With r2SCAN shifted to the HSE06 gap, we obtain for Sc2Se4Sn [No. 63] a refractive index n (λ → ∞) of 3.12, an optical dielectric constant of 9.71, a refractive index n (λ = 589 nm) of 3.63, a static electronic birefringence of 0.154, an optical birefringence at 589 nm of 0.306 and a direct absorption onset at α = 1 μm⁻¹ of 1.72 eV.
With r2SCAN, we obtain for Ag6CrO8Si [No. 141] an elastic stiffness C11 of 100 GPa, an elastic stiffness C12 of 67.3 GPa, an elastic stiffness C13 of 71.3 GPa, an elastic stiffness C33 of 123 GPa, an elastic stiffness C44 of 28.6 GPa and an elastic stiffness C66 of 28.1 GPa.
Calculations on Ti4GaSb [P4/mcc] with r2SCAN yield a n(Ti 3d) per atom summed over filled states of 2.9, a centroid of the occupied Ti 3d PDOS (EF = 0) of -1.13 eV, a n(Ga 4s) per atom summed over filled states of 1.2, a centroid of the occupied Ga 4s PDOS (EF = 0) of -6.66 eV, a n(Ga 4p) per atom summed over filled states of 2.7 and a centroid of the occupied Ga 4p PDOS (EF = 0) of -2.43 eV.
With r2SCAN+rVV10, we obtain for K3Ce2TmS6 [C2/m] a net magnetisation (Tm-4f moments not included) of 0.00 μB per formula unit.
Calculations on Ca2Ni3Sn [No. 166] with r2SCAN yield an absolute value of the nuclear quadrupole coupling constant of nickel of 5.67 MHz, a frequency of the uppermost Ni NQR line of 3.26 MHz, an electric field gradient Vzz at Sn of 0.62 ×10²¹ V/m² and an EFG asymmetry parameter η at the Sn site of 0.00.
With HSE06, we obtain for AcC2N4Na [No. 97] a theoretical smallest direct band-gap energy Eg,dir of 4.87 eV, a theoretical band gap including spin-orbit coupling of 4.59 eV and a theoretical smallest direct gap including spin–orbit coupling (SOC) of 4.88 eV.
Calculations on InO5Sr4 [No. 79] with r2SCAN yield a mean atoms-in-molecules (AIM) basin volume for Sr of 16.7 Å³, a mean atoms-in-molecules (AIM) basin volume for In of 19.7 Å³ and a mean atoms-in-molecules (AIM) basin volume for O of 16.3 Å³.
With r2SCAN, we obtain for the 99Ru Mössbauer spectrum of GaNbRhRu [No. 119] a Ru IS vs. Ru metal of -0.31 mm/s, an electric quadrupole interaction parameter eQV_zz for ruthenium of 0.21 mm/s, an electric field gradient Vzz at Ru of 2.70 ×10²¹ V/m² and an EFG asymmetry parameter η at the Ru site of 0.00.
Calculations on CGeZr3 [No. 63] with r2SCAN yield a number of interstitial electrons per formula unit of 0.02.
Calculations on Mg2ScZn9 [No. 166] with r2SCAN yield a ħω_p (intraband, unscreened) of 4.74 eV, a smallest principal value of unscreened ħω_p of 4.53 eV, a lowest plasmon frequency of 12.63 eV, a −Re(ε)/Im(ε) at a wavelength of 633 nm of 0.03, an absorptance averaged over the solar spectrum in the opaque limit of 33 % and a light transmittance τv of a 10 nm layer of 12 %.
Calculations on AgLa4Zn [No. 123] with r2SCAN yield a real part of the dielectric function at 633 nm of -7.0 and a dielectric loss factor ε″ at 633 nm wavelength of 23.
With r2SCAN, we obtain for N2PtSr2 [No. 139] an average electron effective mass of 1.80 m_0.
With r2SCAN, we obtain for NaNbO3 [No. 161] an in-plane (ab) hole effective mass of 3.6 m_0 and a c-axis hole mass mh,c of 3.6 m_0.
Calculations on C18H28N2O2 [No. 2] with r2SCAN+rVV10 yield a mean Bader effective charge QB of C of 0.17 e, a mean Bader effective charge QB of H of 0.05 e, a mean Bader effective charge QB of O of -1.21 e and a mean Bader effective charge QB of N of -1.10 e.
With r2SCAN, we obtain for CuNpO8Sc2 [No. 12] (remark: Its Cu is formally divalent, but has no moment here. Opposed spins weren't tried, and may lie lower and have a far wider gap, so this state and its values may be false) a valence-band separation Ev1 − Ev2 of 0.35 eV.
With GW (G0W0@r2SCAN), we obtain for LuAsO4 [I41/amd] a theoretical Eg of 7.0 eV.